* gas-phase dissociative electron attachment e⁻ + Ta(iPr)Cl4 → TaCl4⁻ + iPr: ωB97M-V//ωB97X-D3(BJ) (remark: not checked against measurements; a ground state's spin is unsure) thermochemical threshold Eth(0 K) 0.09 eV
* gas-phase dissociative electron attachment e⁻ + SH(OiPr) → SH⁻ + OiPr: ωB97M-V//ωB97X-D3(BJ) (remark: not checked against measurements) thermochemical threshold Eth(0 K) 0.35 eV
* the gas-phase dissociative electron attachment e⁻ + NH2OH → H2NO⁻ + H, parent molecule: hydroxylamine: PBE0-D3(BJ)//ωB97X-D3(BJ) (remark: not checked against measurements) thermochemical threshold Eth(0 K) 3.05 eV
* gas-phase dissociative ionization e⁻ + RuMe(CO) → Ru(CO) + CH3⁺ + 2 e⁻: ωB97M-V//ωB97X-D3(BJ) (remark: not checked against measurements) thermochemical threshold Eth(0 K) 12.02 eV
* gas-phase dissociative ionization e⁻ + V(NEtMe)4 → V(NEtMe)3⁺ (rearranged) + NEtMe + 2 e⁻: r²SCAN-D4//ωB97X-D3(BJ) (remark: not checked against measurements) thermochemical threshold Eth(0 K) 8.32 eV
* gas-phase negative ion formation via e⁻ + CFCl2Br → CCl2Br⁻ + F: PBE0-D3(BJ)//ωB97X-D3(BJ) (remark: not checked against measurements) thermochemical threshold Eth(0 K) 2.36 eV
* gas-phase dissociative ionization e⁻ + In(allyl)Me2 → In(allyl)Me⁺ + CH3 + 2 e⁻: B2GP-PLYP-D3(BJ)//ωB97X-D3(BJ) (remark: not checked against measurements) thermochemical threshold Eth(0 K) 8.43 eV
* gas-phase dissociative ionization e⁻ + GaCl2(NEt2) → GaCl(NEt2)⁺ + Cl + 2 e⁻: r²SCAN-D4//ωB97X-D3(BJ) (remark: not checked against measurements) thermochemical threshold Eth(0 K) 11.02 eV
* dissociative ionization of gaseous CoO2 into CoO + O⁺ + 2 e⁻ by electron impact: r²SCAN-D4//ωB97X-D3(BJ) (remark: not checked against measurements; a ground state's spin is unsure) thermochemical threshold Eth(0 K) 17.55 eV
* the gas-phase dissociative ionization e⁻ + RuI2 → RuI⁺ + I + 2 e⁻: r²SCAN-D4//ωB97X-D3(BJ) (remark: not checked against measurements; includes a large, rough spin-orbit shift) thermochemical threshold Eth(0 K) 10.65 eV
* gas-phase dissociative electron attachment e⁻ + BH2Me → BH2 + CH3⁻: PBE0-D3(BJ)//ωB97X-D3(BJ) (remark: not checked against measurements) thermochemical threshold Eth(0 K) 4.49 eV
* gas-phase dissociative electron attachment e⁻ + ZrCl3(StBu) → ZrCl2(StBu)⁻ (rearranged) + Cl: ωB97M-V//ωB97X-D3(BJ) (remark: not checked against measurements; a ground state's spin is unsure) thermochemical threshold Eth(0 K) 3.57 eV
* electron-impact ion-pair formation from gas-phase HfF(NH2) giving Hf(NH2)⁺ and F⁻: B2GP-PLYP-D3(BJ)//ωB97X-D3(BJ) (remark: not checked against measurements; the spin-orbit correction may lower a closed shell slightly too much) thermochemical threshold Eth(0 K) 9.80 eV
* the gas-phase dissociative ionization e⁻ + NEtMe → C2H5⁺ + NMe + 2 e⁻, parent molecule: ethylmethylaminyl radical: PBE0-D3(BJ)//ωB97X-D3(BJ) (remark: not checked against measurements) thermochemical threshold Eth(0 K) 11.20 eV
* gas-phase negative ion formation via e⁻ + CBr3I → CBr2I⁻ + Br: B2GP-PLYP-D3(BJ)//ωB97X-D3(BJ) (remark: not checked against measurements) thermochemical threshold Eth(0 K) -0.07 eV
* gas-phase reaction e + VO(NH2) → NH2⁺ + VO + 2e: PBE0-D3(BJ)//ωB97X-D3(BJ) (remark: not checked against measurements) thermochemical threshold Eth(0 K) 14.26 eV